First-principles data

MgO (Fm-3m, #225), O PKA, bonded to 6 Mg, 184-atom cell at 0 K, kicked about 3° off [110], 44° from pointing at a bonded neighbour, on a line that passes 0.2 Å from the O atom 3.0 Å ahead; r2SCAN molecular dynamics (remark: this method missed its lab check in oxides; from the kinematics of one head-on collision with a free atom); threshold H ion energy for any lasting displacement damage 88.3 eV; threshold He ion energy for any lasting displacement damage 30.8 eV; threshold B ion energy for any lasting displacement damage 20.5 eV; threshold F ion energy for any lasting displacement damage 19.8 eV; threshold Ar ion energy for any lasting displacement damage 24.1 eV; threshold As ion energy for any lasting displacement damage 34.0 eV
Si (Fd-3m, #227), Si PKA, bonded to 4 Si, 144-atom cell at 0 K, kicked along [0.84 -0.49 -1], 15° from pointing at a bonded neighbour, on a line that passes 0.6 Å from the Si atom 2.3 Å ahead; r2SCAN molecular dynamics (remark: not checked against measurements; may be too low, as the damage wasn't relaxed; from the kinematics of one head-on collision with a free atom); threshold H ion energy for any lasting displacement damage 102 eV; threshold He ion energy for any lasting displacement damage 31.4 eV; threshold B ion energy for any lasting displacement damage 17.1 eV; threshold F ion energy for any lasting displacement damage 14.2 eV; threshold Ar ion energy for any lasting displacement damage 14.1 eV; threshold As ion energy for any lasting displacement damage 17.3 eV
AlN (P63mc, #186), Al PKA, wurtzite structure, bonded to 4 N, 192-atom cell at 0 K, kicked along [0.78 0.11 -0.89 -1], 52° from pointing at a bonded neighbour, on a line that passes 1.0 Å from the Al atom 4.2 Å ahead; r2SCAN molecular dynamics (remark: not checked against measurements; from the kinematics of one head-on collision with a free atom); threshold H ion energy for any lasting displacement damage 295 eV; threshold He ion energy for any lasting displacement damage 91.1 eV; threshold B ion energy for any lasting displacement damage 50.2 eV; threshold F ion energy for any lasting displacement damage 42.3 eV; threshold Ar ion energy for any lasting displacement damage 42.6 eV; threshold As ion energy for any lasting displacement damage 52.7 eV
Si3N4, N PKA, β-Si3N4 structure, on a threefold axis, bonded to 3 Si, 182-atom cell at 0 K, kicked along [0.03 -0.27 0.24 1], 41° from pointing at a bonded neighbour, on a line that passes 0.9 Å from the N atom 2.7 Å ahead; r2SCAN molecular dynamics (remark: not checked against measurements; from the kinematics of one head-on collision with a free atom); threshold H ion energy for any lasting displacement damage 65.5 eV; threshold He ion energy for any lasting displacement damage 23.7 eV; threshold B ion energy for any lasting displacement damage 16.7 eV; threshold F ion energy for any lasting displacement damage 16.8 eV; threshold Ar ion energy for any lasting displacement damage 21.3 eV; threshold As ion energy for any lasting displacement damage 30.9 eV